{"compound": "thallium monosulfide (TlS)", "space_group": "Cmce", "method": "r²SCAN+rVV10", "net magnetic moment [μB per atom]": 0.00}
{"compound": "K3Mo5O15", "space_group": "P4/mbm", "method": "r²SCAN+U", "remark": "the magnetic order is undecided", "net magnetic moment [μB per atom]": 0.10}
{"compound": "Li6Sb", "space_group": "Immm", "method": "PBE", "net magnetic moment [μB per atom]": 0.00}
{"compound": "CoNi8In5", "space_group": "Amm2", "method": "r2SCAN", "remark": "the magnetic order is undecided", "net magnetic moment [μB per atom]": 0.00}
{"compound": "scheelite-type yttrium chromate(V)", "method": "r²SCAN+U", "remark": "the magnetic order is undecided", "net magnetic moment [μB per atom]": 0.00}
{"compound": "KCH3", "space_group": "P63mc", "method": "r2SCAN", "net magnetic moment [μB per atom]": 0.00}
{"compound": "Pd5ZnP", "space_group": "P4/mmm", "method": "r2SCAN", "net magnetic moment [μB per atom]": 0.00}
{"compound": "TiNb2O7", "space_group": "C2/m", "method": "r2SCAN", "net magnetic moment [μB per atom]": 0.00}
{"compound": "trimanganese tellurate (Mn3TeO6)", "space_group": "P21/c", "method": "r2SCAN", "net magnetic moment [μB per atom]": 0.00}
{"compound": "BaSr2Cl6", "space_group": "I4/mmm", "method": "r²SCAN+rVV10", "net magnetic moment [μB per atom]": 0.00}
{"compound": "Ge4ICl", "space_group": "P3m1", "method": "r²SCAN+D4", "net magnetic moment [μB per atom]": 0.00}
{"compound": "Ti5ZnGa2", "space_group": "I4/mcm", "method": "r2SCAN", "net magnetic moment [μB per atom]": 0.00}
{"compound": "PtRh2O4", "space_group": "P42/mmc", "method": "r2SCAN", "net magnetic moment [μB per atom]": 0.35}
{"compound": "CuCrO(AsO4)", "space_group": "Pnma", "method": "r2SCAN", "net magnetic moment [μB per atom]": 0.25}
{"compound": "Cs3NaCl2", "space_group": "P-3m1", "method": "r²SCAN+rVV10", "net magnetic moment [μB per atom]": 0.00}
{"compound": "lithium metahafnate (Li2HfO3)", "space_group": "C2/c", "method": "PBE", "net magnetic moment [μB per atom]": 0.00}
{"compound": "Ti3O4F4", "space_group": "C2", "method": "r²SCAN+rVV10", "net magnetic moment [μB per atom]": 0.00}
{"compound": "CsNaCoO3", "space_group": "Cmcm", "method": "r²SCAN+U", "net magnetic moment [μB per atom]": 0.00}
{"compound": "RaSrSnO4", "space_group": "Aem2", "method": "r2SCAN", "net magnetic moment [μB per atom]": 0.00}
{"compound": "Sr4Ni2V2O11", "space_group": "R32", "method": "r2SCAN", "net magnetic moment [μB per atom]": 0.00}
{"compound": "Lu2OsCl2", "space_group": "R-3m", "method": "r²SCAN+rVV10", "net magnetic moment [μB per atom]": 0.13}
{"compound": "CsMnS2", "space_group": "I-42d", "method": "r²SCAN+rVV10", "net magnetic moment [μB per atom]": 1.00}
{"compound": "germanium(IV) oxide (GeO2)", "space_group": "Imma", "method": "HSE06", "net magnetic moment [μB per atom]": 0.00}
{"compound": "MnCo2Te", "space_group": "Fm-3m", "method": "r2SCAN", "net magnetic moment [μB per atom]": 1.71}
{"compound": "CaYRh4Ge4", "space_group": "P4/mmm", "method": "r2SCAN", "net magnetic moment [μB per atom]": 0.00}
{"compound": "(PI3)(P3I5)(NH3)2", "space_group": "P1", "method": "r²SCAN+D4", "net magnetic moment [μB per atom]": 0.00}
{"compound": "Si3KrO6", "space_group": "R-3m", "method": "r2SCAN", "net magnetic moment [μB per atom]": 0.00}
{"compound": "LiNiRhAs", "space_group": "P4/nmm", "method": "r2SCAN", "net magnetic moment [μB per atom]": 0.00}
{"compound": "Ca4Be5B2N8", "space_group": "Cmm2", "method": "PBE", "net magnetic moment [μB per atom]": 0.00}
{"compound": "MgScTi2O6", "space_group": "R3", "method": "r²SCAN+rVV10", "remark": "the magnetic order is undecided", "net magnetic moment [μB per atom]": 0.10}
{"compound": "Sr2TaO3(BO3)", "space_group": "P21/m", "method": "r2SCAN", "net magnetic moment [μB per atom]": 0.00}
{"compound": "La2MnH6", "space_group": "Fm-3m", "method": "r2SCAN", "net magnetic moment [μB per atom]": 0.06}